Calculated properties

Crystal	System	Functional	Remark	Result
the reaction Co(CO)4(g) + 2 SiH4(g) → CoSi2(s) + 4 CO(g) + 4 H2(g)	-	RPBE//rev-vdW-DF2	this method missed its lab check, putting depositions too far uphill	ZPE-uncorrected reaction energy (electronic energies only) 0.94 eV; Gibbs reaction energy at 200 °C, all gases at 1 bar each -2.15 eV; Gibbs reaction energy at 300 °C, all gases at 1 bar each -2.73 eV; Gibbs reaction energy at 400 °C, all gases at 1 bar each -3.31 eV
Pca2_1 Hf<sub>0.5</sub>Zr<sub>0.5</sub>O<sub>2</sub>:(La,Y) with 3.12% La and 3.12% Y on the cation sublattice and 1.56% charge-compensating V_O on the O sublattice	zero stress, single Hf<sub>15</sub>Zr<sub>15</sub>LaYO<sub>63</sub> SQS, single domain, axis 1 ∥ long axis, axis 3 ∥ P (fluorite reference)	HSE06	not checked against measurements	stress-form piezoelectric constant (e33) -1.35 C/m²; stress-form piezoelectric constant (e31) -1.71 C/m²; stress-form piezoelectric constant (e32) -1.64 C/m²; stress-form piezoelectric constant (e15) -0.29 C/m²; stress-form piezoelectric constant (e24) 0.54 C/m²
C/MoSi<sub>2</sub>(110) (atomic adlayer, tetragonal substrate, Mo/Si termination)	supercell area of 1.25 nm²	RPBE//rev-vdW-DF2	not checked against measurements; the surface itself rearranges; lies above a mixture of thinner and denser layers in rev-vdW-DF2; may be far too high, as forms that rebuild the surface were set aside	integral formation energy per adsorbate at 8.0 nm⁻², CH<sub>4</sub>(g)/H<sub>2</sub>(g) references 2.86 eV
non-crystalline SiOCN with 11 atom % H (represented by Si<sub>40</sub>O<sub>40</sub>N<sub>18</sub>C<sub>10</sub>H<sub>14</sub>)	one NO molecule, at one cell's bottleneck, in a ring of 9 Si, 2 C, 4 N and 3 O atoms, centred 1.96 Å from the nearest atom of the undisturbed glass, closest contact N to H 2.33 Å	transition-state theory on r2SCAN+rVV10	not checked against measurements; the glass is a bond-switching model; the search can miss sites where the gas takes an electron or reacts; may hold only below about 10^5 Pa; uncertain by an order of magnitude or more; a real film may be far more permeable	log_10 of the 25 °C dilute-gas permeability through that cell, expressed in mol s⁻¹ m⁻¹ Pa⁻¹ -28.9